- monoclinic HfO2 [P21/c], Zr on Hf's site next to interstitial N, charge +2, spin 1/2, about C1 symmetry, nucleus: O with 1 N at 1.35 Å and 3 Hf at 2.21 to 2.43 Å, 1.35 Å from the atom with the most spin: HSE06 isotropic ¹⁷O hyperfine coupling a -17.2 MHz, axial ¹⁷O hyperfine coupling b (A∥ = a + 2b) -26.4 MHz, quadrupole coupling eQVzz/h of ¹⁷O -11.5 MHz, field-gradient asymmetry η 0.19, net spin on the atom (in its Voronoi cell) 0.138 electrons, net s spin on the atom (in its PAW sphere) 0.002 electrons
- monoclinic ZrO2 [P21/c], Y on Zr's site next to interstitial H, charge +1, spin 1/2, about C1 symmetry, nucleus: O with 3 Zr at 2.14 to 2.17 Å and 1 O at 2.31 Å, 2.31 Å from the atom with the most spin: HSE06 (remark: a lower, rearranged state exists) isotropic ¹⁷O hyperfine coupling a -58.1 MHz, axial ¹⁷O hyperfine coupling b (A∥ = a + 2b) -69.1 MHz, quadrupole coupling eQVzz/h of ¹⁷O -7.17 MHz, field-gradient asymmetry η 0.20, net spin on the atom (in its Voronoi cell) 0.434 electrons, net s spin on the atom (in its PAW sphere) 0.010 electrons
- rutile GeO₂, complex formed by a nitrogen dopant on an oxygen site and a silicon dopant on a germanium site, charge 0, spin 1/2, about C2v symmetry, nucleus: O with 3 Ge at 1.87 to 1.90 Å, 2.88 Å from the atom with the most spin, mean of 2 alike: r2SCAN on HSE06 geometries (remark: in a test radical the isotropic part was over 25% off the all-electron value) isotropic ¹⁷O hyperfine coupling a 3.04 MHz, axial ¹⁷O hyperfine coupling b (A∥ = a + 2b) 0.30 MHz
- theta-Al₂O₃ [C2/m, no. 12], complex formed by a magnesium dopant on an aluminum site and a hydrogen interstitial defect, charge +1, spin 1/2, on the Al site with 6 O at a mean 1.93 Å, about C1 symmetry, nucleus: O with 3 Al at 1.76 to 1.90 Å, 2.94 Å from the atom with the most spin: PBEsol on HSE06 geometries (remark: HSE06, which gave the structure, may spread the hole too far) isotropic ¹⁷O hyperfine coupling a -5.46 MHz, axial ¹⁷O hyperfine coupling b (A∥ = a + 2b) -10.4 MHz, quadrupole coupling eQVzz/h of ¹⁷O 1.69 MHz, net spin on the atom (in its Voronoi cell) 0.066 electrons
- HfZrO4 [Pc], Y on Zr's site, polar orthorhombic phase, Hf and Zr in alternate (001) planes, charge 0, spin 1/2, about C1 symmetry, nucleus: O with 2 Hf at 2.11 to 2.16 Å, 1 Y at 2.38 Å and 1 O at 2.39 Å, with the most spin: HSE06 (remark: a lower, rearranged state exists) isotropic ¹⁷O hyperfine coupling a -49.5 MHz, axial ¹⁷O hyperfine coupling b (A∥ = a + 2b) -102 MHz, quadrupole coupling eQVzz/h of ¹⁷O -11.2 MHz, field-gradient asymmetry η 0.13, net spin on the atom (in its Voronoi cell) 0.660 electrons, net s spin on the atom (in its PAW sphere) 0.011 electrons
- monoclinic Ga₂O₃, complex formed by a calcium dopant on a gallium site and a zinc dopant on a gallium site, charge -1, spin 1/2, on the Ga site with 4 O at a mean 1.84 Å and the Ga site with 6 O at a mean 2.00 Å, about C1 symmetry, nucleus: O with 3 Ga at 1.86 to 1.98 Å, 2.98 Å from the atom with the most spin: DD-PBE0 on HSE06 geometries isotropic ¹⁷O hyperfine coupling a -2.74 MHz, axial ¹⁷O hyperfine coupling b (A∥ = a + 2b) -4.22 MHz, quadrupole coupling eQVzz/h of ¹⁷O 5.60 MHz, net spin on the atom (in its Voronoi cell) 0.021 electrons
- sinoite (Si₂N₂O), complex formed by an aluminum dopant on a silicon site and a fluorine dopant on an oxygen site, charge -1, spin 1/2, about C1 symmetry, nucleus: O with 2 Si at 1.62 to 1.63 Å, 3.9 Å from the atom with the most spin: r2SCAN on HSE06 geometries (remark: this charge is never the stable one; in a test radical the isotropic part was over 25% off the all-electron value) isotropic ¹⁷O hyperfine coupling a -10.3 MHz, axial ¹⁷O hyperfine coupling b (A∥ = a + 2b) -0.68 MHz